Cs2FeAlO4 (space group Pmn2_1, #31) | DFT (PBE) | atomic volume 18.4 Å³ per atom